DFT (r2SCAN) gives Cs2CoI4 (cesium cobalt iodide) [#62] a density ρ of 4.19 g/cm³, an energy above the lowest-energy combination of other phases of -17 meV atom⁻¹ and a cohesive energy of 2.78 eV per atom. DFT (r2SCAN) predicts that CrN [P-3m1] has a net magnetic moment μ of 0.00 Bohr magnetons per atom. DFT (PBE) predicts that KFeO2 (potassium monoferrite) [#122] has a calculated smallest valence-to-conduction band separation at the same k-point of 1.69 eV. r2SCAN+rVV10 predicts that SnO (stannous oxide) [#61] has a net magnetic moment μ of 0.00 Bohr magnetons per atom. r2SCAN+U gives Mg2SnVO6 (magnesium tin vanadium oxide) [#1] a calculated VBM–CBM gap of 1.38 eV. r2SCAN+rVV10 predicts that CaPt2O4 [P42/mmc] has a formation energy per atom of -1.35 eV per atom. hybrid DFT (HSE06) gives Cu2Zn2Ga3P5 (copper zinc gallium phosphide) [#119] a calculated smallest valence-to-conduction band separation at the same k-point of 0.97 eV. r2SCAN+U predicts that Mn2FeO6 (manganese iron oxide) [#1] has a density ρ of 4.87 g/cm³.